{"formula": "YNiIn", "sg": "P-62m", "case": "r2SCAN structure", "xc": "r2SCAN + Boltzmann transport with a constant mean free path", "remark": "not checked against measurements", "transverse ordinary magnetoresistance Δρ/ρ0 (three-axis mean, B × mean free path = 100 T·nm) [%]": 2.4, "transverse ordinary magnetoresistance Δρ/ρ0 (three-axis mean, B × mean free path = 1000 T·nm) [%]": 50, "ordinary (orbital) longitudinal magnetoresistance averaged over three axes at a field–mean-free-path product of 100 T nm [%]": 1.2, "ordinary (orbital) longitudinal magnetoresistance averaged over three axes at a field–mean-free-path product of 1000 T nm [%]": 19}
{"formula": "ε-hafnium dihydride", "sg": "I4/mmm", "case": "r2SCAN structure", "xc": "r2SCAN + Boltzmann transport with a constant mean free path", "remark": "not checked against measurements", "transverse ordinary magnetoresistance Δρ/ρ0 (three-axis mean, B × mean free path = 100 T·nm) [%]": 1.5, "transverse ordinary magnetoresistance Δρ/ρ0 (three-axis mean, B × mean free path = 1000 T·nm) [%]": 70, "ordinary (orbital) longitudinal magnetoresistance averaged over three axes at a field–mean-free-path product of 100 T nm [%]": 0.80, "ordinary (orbital) longitudinal magnetoresistance averaged over three axes at a field–mean-free-path product of 1000 T nm [%]": 23}
{"formula": "MgNi2-type NbZn2", "case": "r2SCAN structure", "xc": "PBEsol + Boltzmann transport with a constant mean free path", "remark": "not checked against measurements", "transverse ordinary magnetoresistance Δρ/ρ0 (three-axis mean, B × mean free path = 100 T·nm) [%]": 2.5, "transverse ordinary magnetoresistance Δρ/ρ0 (three-axis mean, B × mean free path = 1000 T·nm) [%]": 76, "ordinary (orbital) longitudinal magnetoresistance averaged over three axes at a field–mean-free-path product of 100 T nm [%]": 0.53, "ordinary (orbital) longitudinal magnetoresistance averaged over three axes at a field–mean-free-path product of 1000 T nm [%]": 7.4}
{"formula": "C14 Laves phase Li2Ca", "sg": "P63/mmc", "case": "r2SCAN structure", "xc": "LAK + Boltzmann transport with a constant mean free path", "remark": "not checked against measurements", "transverse ordinary magnetoresistance Δρ/ρ0 (three-axis mean, B × mean free path = 100 T·nm) [%]": 7.4, "transverse ordinary magnetoresistance Δρ/ρ0 (three-axis mean, B × mean free path = 1000 T·nm) [%]": 110, "ordinary (orbital) longitudinal magnetoresistance averaged over three axes at a field–mean-free-path product of 100 T nm [%]": 3.9, "ordinary (orbital) longitudinal magnetoresistance averaged over three axes at a field–mean-free-path product of 1000 T nm [%]": 44}